formula & symmetry & system & functional & remark & result \\
\hline
monoclinic Ca2W2N5 (calcium tungsten nitride) & C2/m & dilute solid solution of silver & r²SCAN & it replaces Ca & solution energy E_sol at solute saturation 0.68 eV; volume difference relative to the pure host -1.1 Å³ per solute atom \\
CsTaB2O6 & Pmn21 & (110) surface, ending in O (out of BO2) over BO (out of BO2) and 2 O & r²SCAN & - & shift of the outer O atoms toward the vacuum, relative to the slab midplane 0.82 Å \\
triclinic Bi2O(SO4)2 & P-1 & - & r²SCAN & - & enthalpy of formation -1.48 eV atom⁻¹ \\
tetragonal Cu2MgGeTe4(110) slab & I-42m & top layer MgGeTe2, then Te, from the bulk band edges & r2SCAN+rVV10 & - & electron affinity 4.84 eV \\